Crystal; Space group; Functional; Volume [Å³/atom]
ZrNbC₂; P4/mmm; DFT (PBE); 12.1